N-vacancy defect near the interface between SiO2 and GaN(1-100), 1.7 Å into the GaN from interface 1, at a site bonded to 4 Ga by HSE06 (remark: one site in one model; one charge is only metastable; the defect moves or rebonds away from this site; includes a wider rearrangement of the stack; this method missed its lab check) → transition level above valence band of GaN (+1/-1) 3.47 eV, transition level below conduction band of GaN (+1/-1) -0.26 eV, transition level above valence band of amorphous SiO2 (+1/-1) 4.36 eV, transition level below conduction band of amorphous SiO2 (+1/-1) 3.11 eV
an O vacancy near the interface of HfO2 on GaN(0001), 0.8 Å into the amorphous HfO2 from interface 1, the Ga face, (0001), of GaN against HfO2 by r²SCAN (remark: one site in one model; a metastable level in HSE06; includes a wider rearrangement of the stack; a lower structure may be missing; the same calculation in HSE06 missed its lab check) → transition level above valence band of GaN (+2/+1) 1.38 eV
interstitial H near the interface of Si3N4 on the polar faces of GaN, 1.0 Å into the amorphous Si3N4 from interface 1, the Ga face, (0001), of GaN against Si3N4, bonded to 1 N at charge +1, bonded to 1 Si at charge -1 by r²SCAN (remark: one site in one model; a metastable level in HSE06; the defect moves or rebonds away from this site; the same calculation in HSE06 missed its lab check) → transition level above valence band of GaN (0/-1) 0.75 eV
near-interface V_Ga at Al2SiO5/GaN(0001), 3.5 Å into the GaN from interface 1, the Ga face, (0001), of GaN against Al2SiO5, at a site bonded to 4 N by HSE06 (remark: one site in one model; this method missed its lab check) → transition level above valence band of GaN (-2/-3) 2.41 eV, transition level below conduction band of GaN (-2/-3) 0.80 eV, transition level above valence band of amorphous Al2SiO5 (-2/-3) 3.19 eV, transition level below conduction band of amorphous Al2SiO5 (-2/-3) 2.52 eV
a Ga vacancy with added 2 H near the interface of Al2O3 on GaN(0001), 0.8 Å into the GaN from interface 1, the Ga face, (0001), of GaN against Al2O3 by r²SCAN (remark: one site in one model; one charge is only metastable; includes a wider rearrangement of the stack; the same calculation in HSE06 missed its lab check) → transition level above valence band of GaN (+5/+4) -0.06 eV
Al vacancy in the interfacial region of pseudomorphic Al0.5Ga0.5N on GaN(0001), 4.1 Å into the Al0.5Ga0.5N from interface 1, the Ga face, (0001), of GaN against Al0.5Ga0.5N, at a site bonded to 4 N by HISS (remark: one site in one model; a metastable level in HSE06; the defect moves or rebonds away from this site; a broken-symmetry spin state; the same calculation in HSE06 missed its lab check) → transition level above valence band of GaN (+2/+1) 0.53 eV
vacant Ga site near the interface of pseudomorphic Al0.25Ga0.75N on GaN(0001), 4.2 Å into the GaN from interface 2, the N face, (000-1), of GaN against Al0.25Ga0.75N, at a site bonded to 4 N by r²SCAN (remark: one site in one model; the defect moves or rebonds away from this site; includes a wider rearrangement of the stack; the same calculation in HSE06 missed its lab check) → transition level above valence band of GaN (+3/0) 0.12 eV